DFT results

Q: What does harmonic transition-state theory on RPBE//rev-vdW-DF2 give for the surface reaction SiCl(CH₃)₂_ads → Si(CH₃)₂_ads + Cl_ads on single-crystal Ru(0001)?
A: The log10 of the rate constant of the forward reaction in s⁻¹ at 200 °C is 11.7, the log10 of the rate constant of the forward reaction in s⁻¹ at 300 °C is 11.9, the log10 of the rate constant of the forward reaction in s⁻¹ at 400 °C is 12.1 and the log10 of the reverse rate coefficient in s⁻¹ per surface site at 300 °C, for unit coverages of the reacting species is 8.1.